Within DFT-HSE06, GeLiNiSc [#216] is found to have a computed direct band gap of 1.32 eV and a computed fundamental gap including spin–orbit effects of 0.87 eV. GaLiMgPt [#186] was studied in r²SCAN+rVV10, where its shear modulus μ equals 30 GPa and its Young's modulus (Y) equals 80 GPa. Within DFT-r2SCAN, MnRh2ZnSb [I4/mmm] is found to have a heat of formation of -0.47 eV per atom. The neutral point defect v_{Cd} in Cd5I8 [#10] (in the cadmium-rich limit) was studied in r²SCAN+rVV10, where its formation energy equals 0.78 eV. AlCHf2 MAX phase was studied in DFT-r2SCAN, where its K_0 equals 145 GPa. inverse spinel cadmium indium sulfide [#74] was studied in r²SCANh, where its magnetic moment per atom equals 0.00 Bohr magnetons per atom. The (10-10) surface of Ta4CN3 [P63/mmc] was studied in DFT-r2SCAN, where its surface energy γ equals 2.78 J/m2. Within r²SCAN+rVV10, a (0001)-oriented I2Pb2Te surface [#166] is found to have a valence band maximum below the vacuum level of 6.13 eV. Within DFT-r2SCAN, the neutral point defect v_{O} in As6CdO24Ti4 [#148] (in the oxygen-rich limit) is found to have a formation energy of 2.01 eV. CsBe2ScAl6V2O18 [R-3m] (compare: mixture) was studied in RPBE against the same mixture relaxed again, where its energy above the competing-phase mixture (RPBE) equals 34 meV/atom. Within DFT-PBEsol, AgLa2O11Sb3 [#201] is found to have a K_0 of 126 GPa. FeGa5GdO36Y17 [#8] was studied in DFT-r2SCAN (remark: the magnetic order is undecided), where its site magnetic moment (max.) equals 6.85 Bohr magnetons, its J_s equals 0.03 T and its energy of the lowest non-ferromagnetic order relative to the ferromagnetic state equals -6 meV per magnetic atom. Within DFT-r2SCAN, Au6N5Ta12 [#12] is found to have a K_0 of 226 GPa. Within DFT-HSE06, Ac4O3(O2)3 [R3c] (no spin) is found to have a computed direct band gap of 4.75 eV and a D_calc of 7.70 g cm⁻³. Within DFT-r2SCAN, Zn2InAl6As7Te2 [Cmc21] is found to have a magnetic moment per atom of 0.00 Bohr magnetons per atom. Within r²SCAN+rVV10, the neutral point defect v_{Zn} in Cs4Se3Zn [#11] is found to have a change in net magnetic moment per vacancy of 0.00 Bohr magnetons.